Calculated properties

Task: estimate the r2SCAN result for the Ge (111)/PdAs2 interface.
Answer: interface energy 0.50 J m⁻²

Task: estimate the r2SCAN+rVV10 result for the Sb2Te (0001) [P-3m1]/Cr5B3 (112) [I4/mcm] interface.
Answer: W_sep 2.76 J m⁻², minimum distance across the interface d_min 2.51 Å and CPD -0.59 eV

Q: What does r2SCAN+rVV10 give for the YAg (110) [Pm-3m]/RbO (011) [Immm] interface (remark: this method failed a lab check: work of separation)?
A: The W_sep is 1.98 J m⁻².

Q: What does r2SCAN give for the β-Ga2O3 (001)/ZrPt3 interface?
A: The interface energy is 1.44 J m⁻².

Q: What does r2SCAN+rVV10 give for TiN(001) on TiO2-ended SrTiO3(001) (cubic perovskite structure)?
A: The interlayer distance at the interface is 1.91 Å.

Task: estimate the r2SCAN with HSE06 band edges result for the ZnSe (110)/TaNi3 interface (remark: this method failed its lab check).
Answer: n-type barrier height 0.81 eV and p-type barrier height 1.48 eV

Task: estimate the r2SCAN+rVV10 result for the Ta (110) [Im-3m]/V2AlC (10-10) [P6_3/mmc] interface.
Answer: W_sep 3.67 J m⁻², minimum distance across the interface d_min 2.22 Å and CPD 0.66 eV

Task: estimate the r2SCAN result for the amorphous HfO2–crystalline Zr3TaC4 interface, with 4.5 interfacial O atoms per nm² (remark: a learned potential made the glass).
Answer: electrode work function (WF) after interface cleavage 4.724 eV

Task: estimate the r2SCAN+rVV10 result for monolayer GaS on Ru(0001).
Answer: rigid work of separation 1.291 J m⁻², equilibrium interlayer distance d_eq 2.239 Å, WF of the contact 5.149 eV and vacuum level shift on adding the 2D layer -0.695 eV

Task: estimate the r2SCAN+rVV10 result for I-42d CuAlTe2(110) on I-42d AgInSe2(110) (remark: not checked against measurements).
Answer: valence band discontinuity ΔE_v (positive if higher in the film) 0.65 eV and conduction band discontinuity ΔE_c (positive if higher in the film) 1.87 eV

Task: estimate the r2SCAN+rVV10 result for a Mo (110)/ThH2-structured Pt2Si (101) stack (remark: this method failed its lab check).
Answer: W_sep 3.81 J m⁻², work of adhesion (capped at twice the metal surface energy) 3.81 J m⁻² and Young's contact angle 83 °

Task: estimate the r2SCAN+rVV10 with HSE06 band edges result for VP (10-10) [P6_3/mmc] on a Cu2ZnGeTe4 (001) [I-4] substrate (remark: this method failed a lab check: a barrier's change between two metals on one substrate).
Answer: n-type barrier height 0.14 eV and p-type barrier height 0.25 eV